DFT results

Crystal; Symmetry; Functional; R2SCAN gap without the coupling [eV]; measured
CsRbBeF4; P21/m; r2SCAN; 7.45; -
Bi2Mo3O12 (dibismuth trimolybdenum dodecaoxide); C2/c; r2SCAN; 2.96; Bi2Mo3O12 (P21/c): band gap = 2.88 eV